DFT results

EuBe2Ge2 (#139) was studied in DFT (r2SCAN), where its max. atomic moment equals 6.78 μB, its saturation magnetisation μ_0M_s equals 1.00 T, its magnitude of the spin polarisation P at the Fermi energy equals 32 % and its magnetic energy difference ΔE = E_other − EFM (lowest-energy other order) equals 21 meV per magnetic atom.
Within hybrid DFT (HSE06), Zn2GeSe4 (#121) is found to have a mean atomic volume of 24.9 A^3/atom.
Within DFT (PBE), RbNbN2 (#166) is found to have a crystallographic density Dx of 5.80 g/cm³, a decomposition energy (negative if stable) of 242 meV atom⁻¹ and an atomization energy per atom of 5.14 eV/atom.
Within r2SCAN+rVV10 with independent particles and G0W0's gap, at long wavelengths, thoreaulite (SnTa2O6) (gap: G0W0, wavelength: 589, thickness: 500) is found to have a long-wavelength refractive index (IPA) of 2.24 and a long-wavelength birefringence in the independent-particle approximation of 0.135. In experiments on it, the refractive index is 2.499 (at 589 nm, greatest principal value).
PaHfN2 (#166) was studied in DFT (r2SCAN), where its crystallographic density Dx equals 13.80 g/cm³, its decomposition energy (negative if stable) equals -3 meV atom⁻¹, its atomization energy per atom equals 7.43 eV/atom and its D(EF) equals 0.52 per eV per atom.
Within r2SCANh, Sr2RuH4 (#139) is found to have an E_form of -0.57 eV/atom.
Within DFT (r2SCAN), YIr2P2 (#5) is found to have an E_form of -1.06 eV/atom.
LuMoO4(OH) (P212121) was studied in DFT (r2SCAN), where its E_form equals -2.52 eV/atom.
Within DFT (r2SCAN), MgRh2B2 (#15) is found to have an E_form of -0.35 eV/atom.
TaZn3 (Pm-3m) (no spin) was studied in DFT (r2SCAN), where its shear modulus equals 83 GPa and its tensile modulus equals 210 GPa.
NaRuIrO6 (P21/m) was studied in DFT (r2SCAN), where its mean atomic volume equals 11.1 A^3/atom.
Within DFT (r2SCAN), Th2Ru3Ir3B4 (#191) is found to have a mean atomic volume of 13.7 A^3/atom.